Calculated properties

Formula & Space group & Case & Functional & Remark & Ionisation energy [eV] \\
\hline
MoSSe & R3m & two-dimensional structure, 2 layers & HISS & doubtful & 5.3 \\
ScNa2O6I & R-3 & (11-20) surface, 8.2 Å film & r2SCAN+D3(BJ) & - & 6.5 \\
antifluorite dimagnesium germanide & Fm-3m & (110) surface, 6.7 Å film & HISS & - & 4.3 \\
NiHf2Si2 & P4/mbm & (100) surface, 6.1 Å film & DFT-PBEsol & - & 4.0 \\
MgCa2AsSb & Cmc21 & (100) surface, 8.8 Å film & HSE12s+SOC & - & 3.9 \\
P (elemental phosphorus) & P-3m1 & two-dimensional structure, 1 layer & TASK & - & 6.4 \\
tetragonal hafnium(IV) oxide & - & (101) surface, 14.6 Å film & DFT-r2SCAN & - & 7.0 \\
LuNbO4 & C2/m & (001) surface, 13.5 Å film & DFT-r2SCAN & - & 7.7 \\
Mo3S2SeTe3 & Cm & two-dimensional structure, 2 layers & r2SCAN+rVV10+SOC & doubtful & 5.5 \\
AlGa4N3P2 & C2 & (100) surface, 7.7 Å film & DFT-HSE06 & doubtful: the cells may differ in a second way, such as a distortion that only some of them made, so their differences needn't come from the stated change & 6.0 \\
HgCd3MgTe5 & Cm & (010) surface, 9.2 Å film & rMS-RPBEl & - & 5.3 \\
InTlF3 & C2/m & (110) surface, 4.2 Å film & r2SCAN+SOC & - & 6.7 \\
SbSeCl & P63mc & two-dimensional structure, 1 layer & HSE06+D3 & doubtful & 7.1 \\
KCN (potassium cyanide) & Cc & (010) surface, 4.4 Å film & DFT-PBEsol & - & 6.5 \\
Fr4RbBr5 & Immm & (100) surface, 7.7 Å film & DFT-HSE06 & - & 5.9 \\
ZrP2O6F2 & - & H substituting for F in a sheet, 1 in 6 & DFT-HSE06 & doubtful & 8.7 \\
VNaCs2O4 & P21/m & (010) surface, 12.3 Å film & r2SCAN+D3(BJ) & - & 5.3 \\
Cs2TeI4 & I4/mmm & (101) surface, 12.9 Å film & DFT-PBEsol & - & 4.9 \\
K2CsAt3 & P-3m1 & (10-10) surface, 18.1 Å film & DFT (LDA) & - & 4.6 \\
Ga2S3 (digallium trisulfide) & - & two-dimensional structure & DFT-HSE06 & - & 7.3 \\
TlMnSbI6 & P312 & (11-20) surface, 11.3 Å film & DFT-HSE06 & - & 6.6 \\
Al5P2AsSb2 & Imm2 & (100) surface, 6.1 Å film & DFT-r2SCAN & - & 5.4 \\
B2CS & I-42d & (110) surface, 8.8 Å film & r2SCAN+rVV10 & - & 5.2 \\
Cd2PbSTe2 & P3m1 & (11-20) surface, 7.0 Å film & sX-LDA & - & 5.5 \\